First-principles data

compound & space group & functional & result \\
\hline
tetragonal ZnInGaTe4 & I-4 & DFT (r2SCAN) & density 5.552 g cm⁻³; mean NN distance 2.672 Å; a 6.100 Å; lattice parameter c 12.22 Å; mean distance d_avg of the 3 nearest atoms from the Te site 2.709 Å \\
trigonal TaNbVN3 & P3 & DFT (PBEsol) & computed E_gap 0.00 eV \\